Calculated properties

amorphous gallium-zinc oxide (1:1 Ga:Zn), Ga atom (neighbours O at 1.81, 1.82 and 1.88 Å; H at 1.60 Å; nearest metal Ga at 3.14 Å; 1.6 Å from the defect) at interstitial H (charge -1; as H on metal; nearest metals Ga at 1.6 Å, Zn at 1.7 Å, Zn at 2.7 Å, Ga at 2.7 Å and Ga at 3.2 Å)
functional: r2SCAN
remark: not checked against measurements; a learned potential made the glass; usually not the lowest form at this charge; includes a lasting rearrangement of the glass; without the cell's charged background, about 0.2 eV higher per unit of positive charge; with the core hole its sign may differ
initial-state Ga 1s core-level shift (CLS) from the mean Ga binding energy in the defect-free film: 0.34 eV
ΔEB(Ga 1s, initial state) with respect to the same site in the defect-free cell: -0.09 eV

amorphous gallium-zinc oxide (5:1 Ga:Zn), Ga atom (bonded to 4 O; 3.70 Å from the defect) at interstitial H (charge -1; as a hydroxyl; nearest metals Ga at 2.4 Å, Ga at 2.5 Å, Ga at 2.6 Å, Ga at 2.6 Å and Ga at 2.9 Å)
functional: r2SCAN
remark: not checked against measurements; a learned potential made the glass; metals trap two of the electrons; includes a lasting rearrangement of the glass; without the cell's charged background, about 0.2 eV higher per unit of positive charge; with the core hole its sign may differ
initial-state Ga 1s core-level shift (CLS) from the mean Ga binding energy in the defect-free film: 0.03 eV
ΔEB(Ga 1s, initial state) with respect to the same site in the defect-free cell: -0.03 eV

amorphous Ga2O3, Ga atom (bonded to 4 O; 3.96 Å from the defect) at an O vacancy (charge +2; the missing O was bonded to 3 Ga; nearest metals Ga at 1.9 Å, Ga at 2.2 Å, Ga at 2.9 Å, Ga at 3.0 Å and Ga at 3.2 Å)
functional: r2SCAN
remark: not checked against measurements; a learned potential made the glass; includes a lasting rearrangement of the glass; without the cell's charged background, about 0.2 eV higher per unit of positive charge; with the core hole its sign may differ
initial-state Ga 1s core-level shift (CLS) from the mean Ga binding energy in the defect-free film: 0.59 eV
ΔEB(Ga 1s, initial state) with respect to the same site in the defect-free cell: 0.32 eV

amorphous In-Ga oxide (In:Ga = 1:5), Ga atom (bonded to 4 O; to 5 O without the defect; 1.99 Å from the defect) at an O vacancy (charge +2; the missing O was bonded to 3 Ga; nearest metals Ga at 1.6 Å, Ga at 2.0 Å, Ga at 2.1 Å, In at 2.9 Å and Ga at 3.6 Å)
functional: r2SCAN
remark: not checked against measurements; a learned potential made the glass; without the cell's charged background, about 0.2 eV higher per unit of positive charge; with the core hole its sign may differ
initial-state Ga 1s core-level shift (CLS) from the mean Ga binding energy in the defect-free film: 0.14 eV
ΔEB(Ga 1s, initial state) with respect to the same site in the defect-free cell: 0.20 eV

amorphous gallium-zinc oxide (2:1 Ga:Zn), Ga atom (bonded to 5 O; to 4 O without the defect; 2.87 Å from the defect) at interstitial H (charge -1; as H on metal; nearest metals Zn at 1.6 Å, Ga at 1.9 Å, Ga at 2.9 Å, Ga at 2.9 Å and Ga at 3.0 Å)
functional: r2SCAN
remark: not checked against measurements; a learned potential made the glass; usually not the lowest form at this charge; without the cell's charged background, about 0.2 eV higher per unit of positive charge; with the core hole its sign may differ
initial-state Ga 1s core-level shift (CLS) from the mean Ga binding energy in the defect-free film: -0.13 eV
ΔEB(Ga 1s, initial state) with respect to the same site in the defect-free cell: -0.09 eV

amorphous oxide with a metal composition of In:Ga:Zn = 1:3:6, Ga atom (bonded to 4 O; 3.75 Å from the defect) at interstitial H (charge -1; as a hydroxyl; nearest metals Zn at 2.4 Å, Ga at 2.4 Å, Ga at 2.6 Å, Ga at 2.8 Å and Zn at 3.1 Å)
functional: r2SCAN
remark: not checked against measurements; a learned potential made the glass; metals trap two of the electrons, and in HSE06 such forms are almost never as stable as charge +1; without the cell's charged background, about 0.2 eV higher per unit of positive charge; with the core hole its sign may differ
initial-state Ga 1s core-level shift (CLS) from the mean Ga binding energy in the defect-free film: -0.11 eV
ΔEB(Ga 1s, initial state) with respect to the same site in the defect-free cell: -0.13 eV

amorphous oxide with a metal composition of In:Ga:Zn = 3:2:1, Ga atom (bonded to 4 O; 3.36 Å from the defect) at interstitial H (charge -1; as H on metal; nearest metals Ga at 1.7 Å, Zn at 1.7 Å, Ga at 2.4 Å, In at 2.9 Å and In at 2.9 Å)
functional: r2SCAN
remark: not checked against measurements; a learned potential made the glass; usually not the lowest form at this charge; without the cell's charged background, about 0.2 eV higher per unit of positive charge; with the core hole its sign may differ
initial-state Ga 1s core-level shift (CLS) from the mean Ga binding energy in the defect-free film: -0.10 eV
ΔEB(Ga 1s, initial state) with respect to the same site in the defect-free cell: -0.17 eV

amorphous oxide with a metal composition of In:Ga:Zn = 2:1:1, Ga atom (bonded to 4 O; 2.78 Å from the defect) at interstitial H (charge -1; as a hydroxyl; nearest metals Zn at 2.4 Å, Zn at 2.4 Å, Ga at 2.8 Å, In at 2.9 Å and Ga at 3.0 Å)
functional: r2SCAN
remark: not checked against measurements; a learned potential made the glass; it may ionize in a larger cell; metals trap two of the electrons, and in HSE06 such forms are almost never as stable as charge +1; without the cell's charged background, about 0.2 eV higher per unit of positive charge; with the core hole its sign may differ
initial-state Ga 1s core-level shift (CLS) from the mean Ga binding energy in the defect-free film: -0.02 eV
ΔEB(Ga 1s, initial state) with respect to the same site in the defect-free cell: 0.02 eV